1. rutile germanium dioxide (P42/mnm), Ge-site Si complexed with a Ge-site vacancy, charge -3, spin 1/2, about C1 symmetry, nucleus: Ge with 6 O at 1.77 to 1.95 Å, 3.55 Å from the atom with the most spin: HSE06 hybrid DFT (remark: the isotropic part lacks core polarization) isotropic ⁷³Ge hyperfine coupling a 0.61 MHz, axial ⁷³Ge hyperfine coupling b (A∥ = a + 2b) -0.06 MHz
2. zinc-blende Si0.5Ge0.5, Si-site Zn, an ordered alloy, charge 0, spin 1, about C3v symmetry, nucleus: Ge with 3 Si at 2.37 to 2.40 Å and 1 Zn at 2.46 Å, with the most spin, mean of 3 alike: PBEsol on HSE06 geometries (remark: probably depends on the cell's size; the isotropic part lacks core polarization) isotropic ⁷³Ge hyperfine coupling a -7.72 MHz, axial ⁷³Ge hyperfine coupling b (A∥ = a + 2b) -2.75 MHz
3. germanium-I, Co on a lattice site, at the measured lattice, charge 0, spin 1/2, about C3v symmetry, nucleus: Ge with 1 Co at 2.35 Å and 3 Ge at 2.45 Å, 2.35 Å from the atom with the most spin: PBEsol on HSE06 geometries (remark: another electronic state than HSE06's; may be spin-contaminated; the isotropic part lacks core polarization) isotropic ⁷³Ge hyperfine coupling a -51.9 MHz, axial ⁷³Ge hyperfine coupling b (A∥ = a + 2b) -2.09 MHz